DFT results

When EuCaBi (space group I4/mmm) is calculated with SevenNet-0 (machine-learned potential), the lowest optical phonon at the zone centre (negative if imaginary) is 38.41 cm⁻¹.
When ZrTa$_{2}$VN$_{4}$ (space group Cmmm) (at 3 GPa) is calculated with r²SCAN (remark: doubtful), the largest spin moment on one atom is 0.000 μB.
We ran HSE06@PBE on a sheet of PbO and found that its calculated band gap is 3.67 eV.
We ran revPBE on PbB$_{2}$CGe (space group Ima2) (at 12 GPa) and found that its density of states within about 0.2 eV of the Fermi level is 0.145 states/eV per atom.